Simulation summary

Crystal & System & Functional & Remark & Singlet–triplet electronic energy gap (E_S − E_T) [eV] \\
\hline
gaseous CoCp(CO)(NMe3) & name: carbonyl(cyclopentadienyl)(trimethylamine)cobalt & ωB97M-V//ωB97X-D3(BJ) & a ground state's spin is unsure & 0.13 \\
gaseous MnCp(CO)(CNMe) & name: carbonyl(cyclopentadienyl)(methyl isocyanide)manganese & B2GP-PLYP-D3(BJ)//ωB97X-D3(BJ) & the singlet is spin-contaminated, so the true gap may differ much; a ground state's spin is unsure; spin-contaminated & -0.10 \\
gaseous NiH(iPr-amd) & name: (N,N'-diisopropylacetamidinato)hydridonickel & ωB97M-V//ωB97X-D3(BJ) & the singlet is spin-contaminated, so the true gap may differ much & 0.26 \\
gaseous CoCp(NCMe) & name: (acetonitrile)(cyclopentadienyl)cobalt & PBE0-D3(BJ)//ωB97X-D3(BJ) & the singlet is spin-contaminated, so the true gap may differ much; a ground state's spin is unsure & 0.41 \\
gaseous V(vinyl)4⁻ & triplet, anion of: tetravinylvanadium & ωB97M-V//ωB97X-D3(BJ) & the singlet is spin-contaminated, so the true gap is probably about twice this & 0.52 \\